Simulation summary

Formula  Space group  System  Method  Remark  Result
t-Hf₀.₅Zr₀.₅O₂:Pb (P42/nmc) with 3.12% Pb on the cation sublattice and 1.56% charge-compensating V_O on the O sublattice  -  zero external stress, random alloy modelled by one Zr₁₆Hf₁₅PbO₆₃ SQS  LDA  the same calculation in r2SCAN+rVV10 missed its lab check  total energy difference with respect to the polar Pca2_1 polymorph 34.3 meV per formula unit
clean (111) surface of rhodium  -  O atom (bonded to O, and to Rh of the surface; one of 2 alike) of intact adsorbed O3, 1.01 nm⁻² coverage  PBEsol ΔSCF on r2SCAN+rVV10 geometries  at best metastable, as a reacted form is lower  BE(O 1s) relative to the Fermi edge with single-line experimental calibration 530.63 eV
monoclinic IGZO (InGaZnO₄)  P2/m, No. 10  (V_{O}–Sn_{Ga}) defect complex, cation-ordered model, O sublattice site surrounded by 2 Ga + 2 Zn at 1.99 Å on average, spin moment 0 μB at charge +3 and 1 μB at charge +2, higher-energy local minimum at charge +3  HSE06  one charge is never the lowest (negative U); the pair isn't bound at some charges; such values missed their lab check  PL band width W(0 K) for electron capture by the +3 state 0.42 eV
interstitial O in amorphous In-Zn oxide (In:Zn = 1:2)  -  at a site where it rests at charge 0 as a peroxide ion, with O bonded to Zn at 2.04 Å, Zn at 2.05 Å, Zn at 2.11 Å, and O bonded to Zn at 2.01 Å, Zn at 2.02 Å, Fermi level at the conduction band minimum, against ½O2  DD-PBE0  a learned potential made the glass; not checked against measurements, and a related check on crystals missed; one site in one model  defect formation energy E^f[X^q] for q = 0 0.37 eV; defect formation energy E^f[X^q] for q = -2 -0.68 eV